With binary-encounter-Bethe (BEB) theory on Hartree-Fock orbitals with an ωB97M-V threshold, we obtain for gaseous Ti(OtBu)3 (name: tris(tert-butoxo)titanium) (remark: not checked against measurements; Hartree-Fock's electronic state may differ from DFT's) a total cross section for ionization by electron impact at 8 eV of 0.0992 Å², a total cross section for ionization by electron impact at 10 eV of 0.253 Å², a total cross section for ionization by electron impact at 12 eV of 0.621 Å², a total cross section for ionization by electron impact at 15 eV of 3.05 Å², a total cross section for ionization by electron impact at 20 eV of 11.2 Å² and a total cross section for ionization by electron impact at 30 eV of 23.9 Å².
Calculations on gaseous WO(NMe2) (name: (dimethylamido)oxotungsten) with binary-encounter-Bethe (BEB) theory on Hartree-Fock orbitals with an ωB97M-V threshold (remark: not checked against measurements; Hartree-Fock's electronic state may differ from DFT's) yield a total cross section for ionization by electron impact at 8 eV of 0.0474 Å², a total cross section for ionization by electron impact at 10 eV of 0.514 Å², a total cross section for ionization by electron impact at 12 eV of 1.13 Å², a total cross section for ionization by electron impact at 15 eV of 2.39 Å², a total cross section for ionization by electron impact at 20 eV of 5.16 Å² and a total cross section for ionization by electron impact at 30 eV of 9.29 Å².
With binary-encounter-Bethe (BEB) theory on Hartree-Fock orbitals with an ωB97M-V threshold, we obtain for gaseous Si(OMe) (name: methoxosilicon) (remark: not checked against measurements) a total cross section for ionization by electron impact at 8 eV of 0.426 Å², a total cross section for ionization by electron impact at 10 eV of 0.949 Å², a total cross section for ionization by electron impact at 12 eV of 1.44 Å², a total cross section for ionization by electron impact at 15 eV of 2.37 Å², a total cross section for ionization by electron impact at 20 eV of 3.94 Å² and a total cross section for ionization by electron impact at 30 eV of 6.17 Å².
Calculations on gaseous Fe(PF3) (name: (trifluorophosphine)iron) with binary-encounter-Bethe (BEB) theory on Hartree-Fock orbitals with an ωB97M-V threshold (remark: not checked against measurements; Hartree-Fock's electronic state may differ from DFT's; a ground state's spin is unsure) yield a total cross section for ionization by electron impact at 8 eV of 0.329 Å², a total cross section for ionization by electron impact at 10 eV of 1.02 Å², a total cross section for ionization by electron impact at 12 eV of 1.60 Å², a total cross section for ionization by electron impact at 15 eV of 2.32 Å², a total cross section for ionization by electron impact at 20 eV of 3.41 Å² and a total cross section for ionization by electron impact at 30 eV of 5.76 Å².
With binary-encounter-Bethe (BEB) theory on Hartree-Fock orbitals with an ωB97M-V threshold, we obtain for gaseous MnCl(CO)2 (name: dicarbonylchloromanganese) (remark: not checked against measurements; Hartree-Fock's electronic state may differ from DFT's) a total cross section for ionization by electron impact at 8 eV of 0.0558 Å², a total cross section for ionization by electron impact at 10 eV of 0.284 Å², a total cross section for ionization by electron impact at 12 eV of 0.593 Å², a total cross section for ionization by electron impact at 15 eV of 1.68 Å², a total cross section for ionization by electron impact at 20 eV of 3.55 Å² and a total cross section for ionization by electron impact at 30 eV of 6.90 Å².
Calculations on gaseous AlMe(OSiH3) (name: methyl(siloxo)aluminium) with binary-encounter-Bethe (BEB) theory on Hartree-Fock orbitals with an ωB97M-V threshold (remark: not checked against measurements) yield a total cross section for ionization by electron impact at 8 eV of 0.130 Å², a total cross section for ionization by electron impact at 10 eV of 0.534 Å², a total cross section for ionization by electron impact at 12 eV of 0.892 Å², a total cross section for ionization by electron impact at 15 eV of 2.05 Å², a total cross section for ionization by electron impact at 20 eV of 4.73 Å² and a total cross section for ionization by electron impact at 30 eV of 8.36 Å².
Calculations on gaseous Ti(SH)2 (name: bis(sulfanyl)titanium) with binary-encounter-Bethe (BEB) theory on Hartree-Fock orbitals with an ωB97M-V threshold (remark: not checked against measurements; Hartree-Fock's electronic state may differ from DFT's) yield a total cross section for ionization by electron impact at 8 eV of 0.0206 Å², a total cross section for ionization by electron impact at 10 eV of 0.215 Å², a total cross section for ionization by electron impact at 12 eV of 1.37 Å², a total cross section for ionization by electron impact at 15 eV of 3.41 Å², a total cross section for ionization by electron impact at 20 eV of 6.46 Å² and a total cross section for ionization by electron impact at 30 eV of 9.87 Å².
Calculations on gaseous Hf(OEt)2 (name: diethoxohafnium) with binary-encounter-Bethe (BEB) theory on Hartree-Fock orbitals with an ωB97M-V threshold (remark: not checked against measurements; Hartree-Fock's electronic state may differ from DFT's) yield a total cross section for ionization by electron impact at 8 eV of 0.823 Å², a total cross section for ionization by electron impact at 10 eV of 1.85 Å², a total cross section for ionization by electron impact at 12 eV of 2.65 Å², a total cross section for ionization by electron impact at 15 eV of 4.33 Å², a total cross section for ionization by electron impact at 20 eV of 7.91 Å² and a total cross section for ionization by electron impact at 30 eV of 13.2 Å².
With binary-encounter-Bethe (BEB) theory on Hartree-Fock orbitals with an ωB97M-V threshold, we obtain for gaseous Ir(acac)2 (name: bis(acetylacetonato)iridium) (remark: not checked against measurements; Hartree-Fock's electronic state may differ from DFT's) a total cross section for ionization by electron impact at 8 eV of 0.214 Å², a total cross section for ionization by electron impact at 10 eV of 0.957 Å², a total cross section for ionization by electron impact at 12 eV of 2.34 Å², a total cross section for ionization by electron impact at 15 eV of 4.81 Å², a total cross section for ionization by electron impact at 20 eV of 11.2 Å² and a total cross section for ionization by electron impact at 30 eV of 21.7 Å².
With binary-encounter-Bethe (BEB) theory on Hartree-Fock orbitals with an ωB97M-V threshold, we obtain for gaseous Pd(PMe3) (name: (trimethylphosphine)palladium) (remark: not checked against measurements; Hartree-Fock's electronic state may differ from DFT's) a total cross section for ionization by electron impact at 8 eV of 0.310 Å², a total cross section for ionization by electron impact at 10 eV of 1.06 Å², a total cross section for ionization by electron impact at 12 eV of 2.21 Å², a total cross section for ionization by electron impact at 15 eV of 4.29 Å², a total cross section for ionization by electron impact at 20 eV of 8.49 Å² and a total cross section for ionization by electron impact at 30 eV of 14.3 Å².
Calculations on gaseous HfCl(OH) (name: chloro(hydroxo)hafnium) with binary-encounter-Bethe (BEB) theory on Hartree-Fock orbitals with an ωB97M-V threshold (remark: not checked against measurements; Hartree-Fock's electronic state may differ from DFT's; the spin-orbit correction may lower a closed shell slightly too much) yield a total cross section for ionization by electron impact at 8 eV of 0.101 Å², a total cross section for ionization by electron impact at 10 eV of 0.825 Å², a total cross section for ionization by electron impact at 12 eV of 1.45 Å², a total cross section for ionization by electron impact at 15 eV of 2.77 Å², a total cross section for ionization by electron impact at 20 eV of 5.03 Å² and a total cross section for ionization by electron impact at 30 eV of 7.69 Å².
With binary-encounter-Bethe (BEB) theory on Hartree-Fock orbitals with an ωB97M-V threshold, we obtain for gaseous P(NMe2)2 (name: bis(dimethylamido)phosphorus) (remark: not checked against measurements) a total cross section for ionization by electron impact at 8 eV of 0.453 Å², a total cross section for ionization by electron impact at 10 eV of 0.983 Å², a total cross section for ionization by electron impact at 12 eV of 1.74 Å², a total cross section for ionization by electron impact at 15 eV of 3.30 Å², a total cross section for ionization by electron impact at 20 eV of 7.13 Å² and a total cross section for ionization by electron impact at 30 eV of 13.0 Å².
Calculations on gaseous HfCpCl (name: chloro(cyclopentadienyl)hafnium) with binary-encounter-Bethe (BEB) theory on Hartree-Fock orbitals with an ωB97M-V threshold (remark: not checked against measurements; Hartree-Fock's electronic state may differ from DFT's; a ground state's spin is unsure; spin-contaminated) yield a total cross section for ionization by electron impact at 8 eV of 0.487 Å², a total cross section for ionization by electron impact at 10 eV of 1.35 Å², a total cross section for ionization by electron impact at 12 eV of 2.60 Å², a total cross section for ionization by electron impact at 15 eV of 4.93 Å², a total cross section for ionization by electron impact at 20 eV of 8.93 Å² and a total cross section for ionization by electron impact at 30 eV of 14.3 Å².
With binary-encounter-Bethe (BEB) theory on Hartree-Fock orbitals with an ωB97M-V threshold, we obtain for gaseous Hf(NEtMe)3 (name: tris(ethylmethylamido)hafnium) (remark: not checked against measurements; Hartree-Fock's electronic state may differ from DFT's) a total cross section for ionization by electron impact at 8 eV of 1.05 Å², a total cross section for ionization by electron impact at 10 eV of 1.98 Å², a total cross section for ionization by electron impact at 12 eV of 3.29 Å², a total cross section for ionization by electron impact at 15 eV of 6.26 Å², a total cross section for ionization by electron impact at 20 eV of 13.5 Å² and a total cross section for ionization by electron impact at 30 eV of 24.5 Å².
Calculations on gaseous MgCl (name: magnesium monochloride) with binary-encounter-Bethe (BEB) theory on Hartree-Fock orbitals with an ωB97M-V threshold (remark: not checked against measurements) yield a total cross section for ionization by electron impact at 8 eV of 0.0825 Å², a total cross section for ionization by electron impact at 10 eV of 0.609 Å², a total cross section for ionization by electron impact at 12 eV of 1.14 Å², a total cross section for ionization by electron impact at 15 eV of 2.49 Å², a total cross section for ionization by electron impact at 20 eV of 4.23 Å² and a total cross section for ionization by electron impact at 30 eV of 5.94 Å².
Calculations on gaseous ZrI2 (name: zirconium diiodide) with binary-encounter-Bethe (BEB) theory on Hartree-Fock orbitals with an ωB97M-V threshold (remark: not checked against measurements; Hartree-Fock's electronic state may differ from DFT's) yield a total cross section for ionization by electron impact at 8 eV of 0.121 Å², a total cross section for ionization by electron impact at 10 eV of 0.497 Å², a total cross section for ionization by electron impact at 12 eV of 2.27 Å², a total cross section for ionization by electron impact at 15 eV of 5.62 Å², a total cross section for ionization by electron impact at 20 eV of 9.62 Å² and a total cross section for ionization by electron impact at 30 eV of 13.6 Å².
Calculations on gaseous GeMe2(NH2) (name: amidodimethylgermanium) with binary-encounter-Bethe (BEB) theory on Hartree-Fock orbitals with an ωB97M-V threshold (remark: not checked against measurements) yield a total cross section for ionization by electron impact at 8 eV of 0.188 Å², a total cross section for ionization by electron impact at 10 eV of 0.563 Å², a total cross section for ionization by electron impact at 12 eV of 1.04 Å², a total cross section for ionization by electron impact at 15 eV of 2.17 Å², a total cross section for ionization by electron impact at 20 eV of 4.90 Å² and a total cross section for ionization by electron impact at 30 eV of 8.70 Å².
Calculations on gaseous Al(OEt)2 (name: diethoxoaluminium) with binary-encounter-Bethe (BEB) theory on Hartree-Fock orbitals with an ωB97M-V threshold (remark: not checked against measurements) yield a total cross section for ionization by electron impact at 8 eV of 0.0298 Å², a total cross section for ionization by electron impact at 10 eV of 0.376 Å², a total cross section for ionization by electron impact at 12 eV of 0.712 Å², a total cross section for ionization by electron impact at 15 eV of 2.03 Å², a total cross section for ionization by electron impact at 20 eV of 5.34 Å² and a total cross section for ionization by electron impact at 30 eV of 10.6 Å².
Calculations on gaseous Ru(C6H6)(C4H6) (name: (benzene)(butadiene)ruthenium) with binary-encounter-Bethe (BEB) theory on Hartree-Fock orbitals with an ωB97M-V threshold (remark: not checked against measurements; Hartree-Fock's electronic state may differ from DFT's) yield a total cross section for ionization by electron impact at 8 eV of 0.329 Å², a total cross section for ionization by electron impact at 10 eV of 1.23 Å², a total cross section for ionization by electron impact at 12 eV of 2.83 Å², a total cross section for ionization by electron impact at 15 eV of 5.85 Å², a total cross section for ionization by electron impact at 20 eV of 11.5 Å² and a total cross section for ionization by electron impact at 30 eV of 20.0 Å².
With binary-encounter-Bethe (BEB) theory on Hartree-Fock orbitals with an ωB97M-V threshold, we obtain for gaseous Ti(NEtMe)4 (name: tetrakis(ethylmethylamido)titanium) (remark: not checked against measurements; Hartree-Fock's electronic state may differ from DFT's) a total cross section for ionization by electron impact at 8 eV of 0.299 Å², a total cross section for ionization by electron impact at 10 eV of 1.35 Å², a total cross section for ionization by electron impact at 12 eV of 2.69 Å², a total cross section for ionization by electron impact at 15 eV of 6.16 Å², a total cross section for ionization by electron impact at 20 eV of 15.6 Å² and a total cross section for ionization by electron impact at 30 eV of 30.0 Å².
Calculations on gaseous Zr(NEtMe)2 (name: bis(ethylmethylamido)zirconium) with binary-encounter-Bethe (BEB) theory on Hartree-Fock orbitals with an ωB97M-V threshold (remark: not checked against measurements; Hartree-Fock's electronic state may differ from DFT's; a ground state's spin is unsure; spin-contaminated) yield a total cross section for ionization by electron impact at 8 eV of 1.16 Å², a total cross section for ionization by electron impact at 10 eV of 2.31 Å², a total cross section for ionization by electron impact at 12 eV of 3.61 Å², a total cross section for ionization by electron impact at 15 eV of 5.98 Å², a total cross section for ionization by electron impact at 20 eV of 11.2 Å² and a total cross section for ionization by electron impact at 30 eV of 18.8 Å².
With binary-encounter-Bethe (BEB) theory on Hartree-Fock orbitals with an ωB97M-V threshold, we obtain for gaseous SnH2(NMe2) (name: (dimethylamido)dihydridotin) (remark: not checked against measurements; its ionization threshold is unsure) a total cross section for ionization by electron impact at 8 eV of 0.111 Å², a total cross section for ionization by electron impact at 10 eV of 0.558 Å², a total cross section for ionization by electron impact at 12 eV of 1.15 Å², a total cross section for ionization by electron impact at 15 eV of 2.57 Å², a total cross section for ionization by electron impact at 20 eV of 5.39 Å² and a total cross section for ionization by electron impact at 30 eV of 9.35 Å².
Calculations on gaseous Y(MeCp)2 (name: bis(methylcyclopentadienyl)yttrium) with binary-encounter-Bethe (BEB) theory on Hartree-Fock orbitals with an ωB97M-V threshold (remark: not checked against measurements; Hartree-Fock's electronic state may differ from DFT's) yield a total cross section for ionization by electron impact at 8 eV of 2.48 Å², a total cross section for ionization by electron impact at 10 eV of 4.20 Å², a total cross section for ionization by electron impact at 12 eV of 6.28 Å², a total cross section for ionization by electron impact at 15 eV of 9.08 Å², a total cross section for ionization by electron impact at 20 eV of 15.1 Å² and a total cross section for ionization by electron impact at 30 eV of 23.7 Å².
With binary-encounter-Bethe (BEB) theory on Hartree-Fock orbitals with an ωB97M-V threshold, we obtain for gaseous SnMe2(iPr) (name: isopropyldimethyltin) (remark: not checked against measurements) a total cross section for ionization by electron impact at 8 eV of 0.218 Å², a total cross section for ionization by electron impact at 10 eV of 0.708 Å², a total cross section for ionization by electron impact at 12 eV of 1.59 Å², a total cross section for ionization by electron impact at 15 eV of 3.22 Å², a total cross section for ionization by electron impact at 20 eV of 7.55 Å² and a total cross section for ionization by electron impact at 30 eV of 13.4 Å².
With binary-encounter-Bethe (BEB) theory on Hartree-Fock orbitals with an ωB97M-V threshold, we obtain for gaseous Ge(OH) (name: hydroxogermanium) (remark: not checked against measurements) a total cross section for ionization by electron impact at 8 eV of 0.237 Å², a total cross section for ionization by electron impact at 10 eV of 0.718 Å², a total cross section for ionization by electron impact at 12 eV of 1.14 Å², a total cross section for ionization by electron impact at 15 eV of 1.86 Å², a total cross section for ionization by electron impact at 20 eV of 3.03 Å² and a total cross section for ionization by electron impact at 30 eV of 4.52 Å².
With binary-encounter-Bethe (BEB) theory on Hartree-Fock orbitals with an ωB97M-V threshold, we obtain for gaseous Si(NEt2)(OMe)2 (name: (diethylamido)dimethoxosilicon) (remark: not checked against measurements) a total cross section for ionization by electron impact at 8 eV of 0.161 Å², a total cross section for ionization by electron impact at 10 eV of 0.492 Å², a total cross section for ionization by electron impact at 12 eV of 0.958 Å², a total cross section for ionization by electron impact at 15 eV of 2.59 Å², a total cross section for ionization by electron impact at 20 eV of 7.26 Å² and a total cross section for ionization by electron impact at 30 eV of 15.0 Å².
With binary-encounter-Bethe (BEB) theory on Hartree-Fock orbitals with an ωB97M-V threshold, we obtain for gaseous SiI3 (name: triiodosilyl radical) (remark: not checked against measurements) a total cross section for ionization by electron impact at 8 eV of 0.00154 Å², a total cross section for ionization by electron impact at 10 eV of 0.350 Å², a total cross section for ionization by electron impact at 12 eV of 1.98 Å², a total cross section for ionization by electron impact at 15 eV of 5.59 Å², a total cross section for ionization by electron impact at 20 eV of 10.5 Å² and a total cross section for ionization by electron impact at 30 eV of 15.7 Å².
With binary-encounter-Bethe (BEB) theory on Hartree-Fock orbitals with an ωB97M-V threshold, we obtain for gaseous TaF(NH2) (name: amidofluorotantalum) (remark: not checked against measurements; Hartree-Fock's electronic state may differ from DFT's; a ground state's spin is unsure) a total cross section for ionization by electron impact at 8 eV of 0.0765 Å², a total cross section for ionization by electron impact at 10 eV of 0.695 Å², a total cross section for ionization by electron impact at 12 eV of 1.40 Å², a total cross section for ionization by electron impact at 15 eV of 2.46 Å², a total cross section for ionization by electron impact at 20 eV of 4.09 Å² and a total cross section for ionization by electron impact at 30 eV of 6.37 Å².
With binary-encounter-Bethe (BEB) theory on Hartree-Fock orbitals with an ωB97M-V threshold, we obtain for gaseous Ta(NtBu)(NEtMe)3 (name: (tert-butylimido)tris(ethylmethylamido)tantalum (TBTEMT)) (remark: not checked against measurements; Hartree-Fock's electronic state may differ from DFT's) a total cross section for ionization by electron impact at 8 eV of 0.110 Å², a total cross section for ionization by electron impact at 10 eV of 0.828 Å², a total cross section for ionization by electron impact at 12 eV of 2.25 Å², a total cross section for ionization by electron impact at 15 eV of 5.98 Å², a total cross section for ionization by electron impact at 20 eV of 16.1 Å² and a total cross section for ionization by electron impact at 30 eV of 31.5 Å².
Calculations on gaseous SiMe2(SH) (name: dimethyl(sulfanyl)silicon) with binary-encounter-Bethe (BEB) theory on Hartree-Fock orbitals with an ωB97M-V threshold (remark: not checked against measurements) yield a total cross section for ionization by electron impact at 8 eV of 0.151 Å², a total cross section for ionization by electron impact at 10 eV of 0.547 Å², a total cross section for ionization by electron impact at 12 eV of 1.16 Å², a total cross section for ionization by electron impact at 15 eV of 2.62 Å², a total cross section for ionization by electron impact at 20 eV of 5.79 Å² and a total cross section for ionization by electron impact at 30 eV of 9.97 Å².
Calculations on gaseous La(iPr-fmd) (name: (N,N'-diisopropylformamidinato)lanthanum) with binary-encounter-Bethe (BEB) theory on Hartree-Fock orbitals with an ωB97M-V threshold (remark: not checked against measurements; Hartree-Fock's electronic state may differ from DFT's; a ground state's spin is unsure) yield a total cross section for ionization by electron impact at 8 eV of 5.62 Å², a total cross section for ionization by electron impact at 10 eV of 7.65 Å², a total cross section for ionization by electron impact at 12 eV of 9.16 Å², a total cross section for ionization by electron impact at 15 eV of 11.5 Å², a total cross section for ionization by electron impact at 20 eV of 16.4 Å² and a total cross section for ionization by electron impact at 30 eV of 23.2 Å².
Calculations on gaseous Ta(NMe2)3 (name: tris(dimethylamido)tantalum) with binary-encounter-Bethe (BEB) theory on Hartree-Fock orbitals with an ωB97M-V threshold (remark: not checked against measurements; Hartree-Fock's electronic state may differ from DFT's) yield a total cross section for ionization by electron impact at 8 eV of 2.09 Å², a total cross section for ionization by electron impact at 10 eV of 3.32 Å², a total cross section for ionization by electron impact at 12 eV of 4.90 Å², a total cross section for ionization by electron impact at 15 eV of 7.42 Å², a total cross section for ionization by electron impact at 20 eV of 13.1 Å² and a total cross section for ionization by electron impact at 30 eV of 21.6 Å².